DFT results

When the zirconium sulfide ZrS3 (P2_1/m, monoclinic) (using the TiS3 cell parameters) is calculated with GW (G0W0@PBE) (remark: doubtful: the step to a band edge, which was taken from another method's bands, may not hold here), the theoretical smallest direct gap is 1.010 eV. Experimentally, unstrained ZrS3 (ZrSe3 type, P21/m) has a smallest direct gap of 2.57 eV (single crystal, E perpendicular to b, optical absorption).

We ran PW91 on the barium titanium tin oxide Ba2TiSnO6 (P4/mmm, tetragonal) and found that its theoretical smallest direct gap is 2.106 eV.